With DFT-PBEsol, we obtain for the (100) surface of LaCu2GaSn (P4/nmm) (6.6 Å film) an electronic density of states near the Fermi level (within about 0.2 eV) of 0.877 states/eV per atom.
With DFT-PBEsol, we obtain for Co2SiGe (Cm) a volume of 12.1 A^3/atom.
With hybrid DFT (HSE06), we obtain for VGeO4 (I41md) a theoretical band gap of 2.74 eV.
With r2SCAN+rVV10, we obtain for InSnCrF6 (P3) (remark: doubtful) a K_0 of 27 GPa.
With DFT (r2SCAN), we obtain for the (11-20) surface of RuRh3Co2 (P3m1) (5.3 Å film) a vacuum work function of 4.55 eV.
Calculations on Ag substituting for Mg in MgWPt2 (P4/mmm) (1 in 8) with hybrid DFT (HSE06) yield a substitutional energy of 1.01 eV.
With DFT (r2SCAN), we obtain for BaAu2SnSb (I-4m2) an electronic density of states near the Fermi level (within about 0.4 eV) of 0.384 states/eV per atom.
Calculations on the (0 1 0) Ca2LaTaO6 surface (C2/m) (film thickness 5.9 Å) with HISS yield a theoretical band gap of 4.50 eV.
Calculations on Se substituting for Te (next to 3 Pb and 3 Sn) in Pb3SnTe4 (R-3m) (1 in 16) with hybrid DFT (HSE06) (remark: doubtful: it includes the strain energy of another functional's geometry) yield a substitutional energy of -0.16 eV.
Calculations on Al6BP7 (R3m) with RS-DDH yield a theoretical max. energy gap near E_F of 1.853 eV and a theoretical E_gap (HOMO-LUMO) of 1.853 eV.
Calculations on the (0 1 0) Ba2AuCu surface (Amm2) (film thickness 6.8 Å) with DFT (r2SCAN) yield a vacuum work function of 2.89 eV.
With DFT (r2SCAN), we obtain for the point defect Ir_In in InSb (P3m1) (1 of 18 replaced) (remark: doubtful) a substitutional energy of 1.79 eV.